DFT results

r²SCAN predicts that LaRh4Sr (space group F-43m, #216) has a unscreened plasma energy of free electrons of 4.19 eV, a lowest plasmon of 9.53 eV, a plasmonic quality −ε1/ε2 at 633 nm of 0.71, a sunlight absorbed by an opaque piece of 36 %, a daylight through a 10 nm film of 31 % and a mean interband ε2 from 800 to 2500 nm of 50.
HSE predicts that Ca5FeMn7O24Sr3 (space group Cm, #8) has a calculated band gap of 0.00 eV.
r²SCAN gives HfRhRuSc (space group P4mm, #99) a formation energy of -0.94 eV per atom.
r2SCAN+rVV10 shifted to the HSE06 gap predicts that NaTlGa2Te4 (space group I422) has a refractive index at long wavelengths of 3.17, an electronic permittivity of 10.0, a refractive index at 589 nm of 3.91, a birefringence at long wavelengths of 0.209, a birefringence at 589 nm of 0.254 and an onset of direct absorption at 1 per μm of 1.76 eV.
r2SCAN+rVV10 predicts that Ho2K3Se6Tm (space group C2/m, #12) (remark: 4f levels left out) has an energy above hull of 0.0 meV/atom and a density of 5.40 g/cm³.
r2SCAN+rVV10 predicts that Ca5Ge2Sb2 (space group Cmce, #64) has a quadrupole coupling size (Sb) of 32.4 MHz and a highest NQR line (Sb) of 9.23 MHz.
r²SCAN predicts that Np2RbRhS4 (space group Cmcm, #63) has a resistivity times mean free path along worst axis of 584 ×10⁻¹⁶ Ω m² and a spin polarisation of current of 12 %.
r²SCAN gives D024 HfPt3 (space group P6_3/mmc, #194) an elastic constant (C11) of 417 GPa, an elastic constant (C12) of 176 GPa, an elastic constant (C13) of 161 GPa, an elastic constant (C33) of 428 GPa and an elastic constant (C44) of 98.3 GPa.
r2SCAN+rVV10 predicts that BaMgS2 (space group Pnma) has an energy above hull of 19 meV/atom, a cohesive energy of 4.60 eV/atom and a density of 3.60 g/cm³.
r2SCAN+U gives Cl6InPuSr (space group P-31c, #163) a magnetisation of 0.19 T.
r²SCAN gives In2IrPd (space group P4/mmm, #123) a plasma frequency of 6.56 eV, a rms Fermi velocity of 8.63 ×10⁵ m/s, a resistivity times mean free path of 10.4 ×10⁻¹⁶ Ω m², a lowest plasma frequency of 5.07 eV, a highest plasma frequency of 7.19 eV and a resistivity times mean free path along best axis of 8.48 ×10⁻¹⁶ Ω m².
r²SCAN predicts that Ca2Pt4ZnSb3 (space group P-4m2) has a density of 9.97 g/cm³.